Calculated properties

Compound	Symmetry	Theory	Result
C11H13N2O5PZn	P21	r2SCAN+rVV10	m_h* along b 2.0 m0; m_h* along a 47 m0
LiSr2CuN2	P42/mnm	DFT-r2SCAN	m_h* (ab plane) 2.5 m0; effective mass of holes in the c direction 1.1 m0
Bi3O4Cl	C2/c	DFT-r2SCAN	m_h* along b 3.0 m0; effective mass of holes in the c direction 3.6 m0; m_h* normal to the bc plane 45 m0
BaNi3FeO8	C2/m	r2SCAN+U	m_h* along a 1.3 m0; m_h* along b 7.1 m0
Na5CaTaP4	Cc	DFT-r2SCAN	m* of holes at 7° from the normal to (001) 1.9 m0; m_h* along b 6.3 m0; hole effective mass m_h* at 7° from [100] 12 m0
LaBiO3	C2/c	DFT-r2SCAN	hole effective mass along a direction 8° from [101] 3.3 m0; hole effective mass along a direction 10° from [10−1] 8.2 m0; m_h* along b 10 m0
Ba7Sn(BO3)6	R-3	DFT-r2SCAN	m_h* (ab plane) 14 m0; effective mass of holes in the c direction 18 m0
Rb2CeScS4	P2/m	r2SCAN+rVV10	m_h* along b 12 m0
ZnMnIn2O6	R3	r2SCAN+U	m_h* (ab plane) 4.8 m0; effective mass of holes in the c direction 4.8 m0
MgMnTe4	P21/c	r2SCAN+rVV10	m_h* along b 0.27 m0; m_h* along a 0.39 m0; effective mass of holes in the c direction 0.92 m0
ordered Na0.8Li0.2Cl	C2/m	DFT-r2SCAN	m_h* along b 2.9 m0; hole effective mass at 15° from the c axis 3.1 m0; valence-band hole effective mass at an angle of 15° to the reciprocal axis a* 3.2 m0
rhombohedral BaCeO3	R-3c	DFT-r2SCAN	m_h* (ab plane) 1.8 m0; effective mass of holes in the c direction 1.5 m0
Rb2BiWO4(PO4)	Ibca	DFT-r2SCAN	m_h* along a 0.80 m0; m_h* along b 11 m0
ErPS4	I41/acd	DFT-r2SCAN	m_h* (ab plane) 2.0 m0; effective mass of holes in the c direction 0.96 m0
Li4MnTaO6	C2	r2SCAN+U	hole effective mass along a direction 4° from [101] 1.4 m0; m_h* along b 3.5 m0; hole effective mass along a direction 4° from [10−1] 8.9 m0
Ba2TeO5	C2	DFT-r2SCAN	hole effective mass at 3° from the c axis 1.5 m0; valence-band hole effective mass at an angle of 3° to the reciprocal axis a* 11 m0
RbNaFe2Cl8	C2/m	r2SCAN+U+rVV10	m_h* along b 3.8 m0; valence-band hole effective mass at an angle of 2° to the reciprocal axis a* 5.6 m0; hole effective mass at 2° from the c axis 23 m0
orthorhombic BaCl2	Pnma	r2SCAN+rVV10	m_h* along b 1.9 m0; m_h* along a 2.2 m0; effective mass of holes in the c direction 4.4 m0
AuInTe2	Pccm	r2SCAN+rVV10	effective mass of holes in the c direction 0.25 m0; m_h* along b 0.91 m0; m_h* along a 0.92 m0
Cs3RbMn2Br8	P-3m1	r2SCAN+U+rVV10	m_h* (ab plane) 4.1 m0
TeSe2	R-3m	r2SCAN+rVV10	m_h* (ab plane) 0.52 m0; effective mass of holes in the c direction 0.73 m0
Ba2HOI	C2/m	r2SCAN+rVV10	m_h* along b 1.9 m0; m_h* along a 2.2 m0
Eu2SiSe4	P21/m	r2SCAN+rVV10	m_h* along b 22 m0
TlGaMo2O8	P-3m1	DFT-r2SCAN	m_h* (ab plane) 8.7 m0; effective mass of holes in the c direction 1.2 m0
BaPbIn2Br6	R3	r2SCAN+rVV10	m_h* (ab plane) 1.7 m0; effective mass of holes in the c direction 2.3 m0
KGeICl2	P21/m	r2SCAN+rVV10	m_h* along a 0.24 m0; m_h* along b 8.1 m0; effective hole mass along the ab-plane normal 9.4 m0
AgPbSeF	P4/nmm	DFT-r2SCAN	m_h* (ab plane) 0.51 m0; effective mass of holes in the c direction 9.9 m0
Tl2Hf(BO3)2	R-3m	r2SCAN+rVV10	m_h* (ab plane) 1.6 m0; effective mass of holes in the c direction 14 m0
2H-AgCoO2	P63/mmc	r2SCAN+U	m_h* (ab plane) 3.4 m0; effective mass of holes in the c direction 3.6 m0
W2O3(PO4)2	P21/m	DFT-r2SCAN	hole effective mass along a direction 2° from [10−1] 5.3 m0; m_h* along b 7.3 m0; hole effective mass along a direction 2° from [101] 11 m0
NaTlHg2Cl8	P-1	r2SCAN+rVV10	hole effective mass along a direction 2° from [1−10] 0.64 m0; hole effective mass along a direction 6° from [111] 9.6 m0; hole effective mass along a direction 3° from [11−1] 22 m0
CsRb2Cl3	Immm	r2SCAN+rVV10	m_h* along b 0.81 m0; m_h* along a 17 m0; effective mass of holes in the c direction 20 m0